Calculated properties

LiGeP in P3m1 / DFT (PBEsol) / electron band mass 0.39 m_0
BaHN in Pnma, orthorhombic / SCAN+rVV10 / electron band mass 0.59 m_0
MgCu<sub>2</sub>SiS<sub>2</sub>Te<sub>2</sub> in C2, monoclinic / WC / electron band mass 0.16 m_0
Cd<sub>2</sub>Zn<sub>3</sub>S<sub>3</sub>Se<sub>2</sub> in Imm2, orthorhombic / optB88-vdW / electron band mass 0.10 m_0
CsLaPbF<sub>6</sub> in P3, trigonal / HSE06 hybrid DFT / electron band mass 1.44 m_0
TlSeO<sub>3</sub>F in P2<sub>1</sub>/m, monoclinic / r2SCAN meta-GGA / electron band mass 0.60 m_0
AgMg<sub>2</sub>AlS<sub>4</sub> in I-42m, tetragonal / r2SCAN meta-GGA / electron band mass 0.26 m_0
Sn3MgSe2Te2 in R3m / r2SCAN meta-GGA (remark: doubtful: the gap is so narrow that the bands may be inverted) / electron band mass 0.24 m_0
Hf2P2Se in P-3m1 / r2SCAN meta-GGA / electron band mass 0.37 m_0
CoC<sub>2</sub>N<sub>2</sub>S<sub>2</sub> in P-1, triclinic / vdW-DF-C09 (remark: doubtful: the gap is so narrow that the bands may be inverted) / electron band mass 1.80 m_0
K<sub>6</sub>OTe<sub>2</sub> in Fm-3m, cubic / r2SCAN meta-GGA / electron band mass 0.34 m_0
KC2S2 in I4/mmm / r2SCAN meta-GGA / electron band mass 1.58 m_0
Ac4N2O3 in C2/m / TASK / electron band mass 0.90 m_0
Cs<sub>2</sub>MgI<sub>4</sub> in I4/mmm, tetragonal / r2SCAN+D3(BJ)-ATM / electron band mass 0.48 m_0
BaSrBiI in R3m / DFT (PBEsol) / electron band mass 0.40 m_0
NaLi<sub>2</sub>Sb in R3m, rhombohedral / r2SCAN meta-GGA / electron band mass 0.20 m_0
MgCdGe2P4 in I-4 / DFT (PBEsol) (remark: doubtful) / electron band mass 0.17 m_0
In6N5P in P31m / HSE06 hybrid DFT / electron band mass 0.06 m_0
Mg<sub>2</sub>Cd<sub>2</sub>STe<sub>3</sub> in Pmm2, orthorhombic / r2SCAN meta-GGA / electron band mass 0.18 m_0
CuAlF<sub>6</sub> in R-3, rhombohedral / HISS / electron band mass 3.25 m_0
SrCu<sub>2</sub>SiTe<sub>4</sub> in I222, orthorhombic / TASK (remark: doubtful: the gap is so narrow that the bands may be inverted) / electron band mass 0.29 m_0
Cs<sub>2</sub>Zn<sub>2</sub>AsP in C2/m, monoclinic / r2SCAN-L (remark: doubtful) / electron band mass 0.39 m_0
Pb<sub>3</sub>Sn<sub>2</sub>Se<sub>4</sub>Te in R3m, rhombohedral / LAK / electron band mass 0.18 m_0
Li4ZrS4 in I-42m / DFT (PBEsol) / electron band mass 0.71 m_0